The (100) surface of Ba2MgF6 in I4/mmm (4.0 Å film) was studied in optPBE-vdW, where its ionization potential (IP) equals 8.23 eV.
Within DFT-HSE06, V_P[0] (site 4 of 4) in Al5GaP4As2 in P3m1 (36-atom cell) is found to have a theoretical HOMO-LUMO gap of 0.000 eV and a maximum site-projected spin moment of 0.071 μ_B.
Ni_Pd in a sheet of Pd2FeO6 (1 in 8) was studied in DFT-PBEsol, where its electron work function equals 6.86 eV.
Within HSEsol, the (11-20) surface of CuAlSe2 in R3m (9.9 Å film) is found to have a theoretical energy band gap of 1.24 eV. In experiments on bulk CuAlSe2 (I-42d), the band gap is 2.7 eV.